Simulation summary

Si: the Si(001) surface with 1 B, 1 P and 1 H added, and 1 Si removed, structure 0d777a by PBEsol -> energy from the start -1.06 eV
HfO2: the (−111) surface of monoclinic HfO2 with 3 O and 2 H added, structure 0c3a89 by PBEsol -> energy from the start -0.43 eV
Al2O3: the α-Al2O3(0001) surface with 1 F, 1 O and 1 H added, structure 7c530d by r2SCAN meta-GGA -> energy from the start -1.64 eV
SiO2: α-quartz with 2 O added, structure 046150 by PBEsol -> energy from the start -2.28 eV
ZrO2: monoclinic ZrO2 with 1 Nb added, and 1 O and 1 Zr removed, in charge state +1, structure 6c28d2 by PBEsol -> energy from the start -0.25 eV
MgO: MgO with 1 C, 2 O, 1 Ti and 1 H added, and 1 Mg removed, in charge state +1, structure 8f6919 by r2SCAN meta-GGA -> energy from the start -11.32 eV
TiN: the TiN(001) surface with 3 Al added and 1 N removed, structure c790da by PBEsol -> energy from the start 0.26 eV
AlN: AlN with 3 N, 1 Sc and 1 Si added, and 2 Al removed, in charge state +1, structure f298fe by PBEsol -> energy from the start 0.02 eV